DFT results

PBEsol, harmonic run on Li₂CaTiO₄ (No. 31), element: Ti finished: lowest Γ-point optical phonon frequency (PBEsol, negative if imaginary) = 117 1/cm, highest zone-centre vibrational frequency in PBEsol neglecting LO–TO splitting = 778 1/cm, PBEsol-calculated frequency of the lowest-lying cell-doubling phonon (negative for an unstable mode) = 48 1/cm, most negative phonon frequency (PBEsol, 0 if no imaginary modes) = 0 1/cm, PBEsol highest phonon frequency ω_max = 848 1/cm, centroid of the PBEsol phonon density of states = 378 1/cm
PBEsol, harmonic run on SrCaSeS (No. 99) finished: lowest Γ-point optical phonon frequency (PBEsol, negative if imaginary) = 55 1/cm, highest zone-centre vibrational frequency in PBEsol neglecting LO–TO splitting = 272 1/cm, PBEsol-calculated frequency of the lowest-lying cell-doubling phonon (negative for an unstable mode) = 33 1/cm, most negative phonon frequency (PBEsol, 0 if no imaginary modes) = 0 1/cm, PBEsol highest phonon frequency ω_max = 305 1/cm, centroid of the PBEsol phonon density of states = 150 1/cm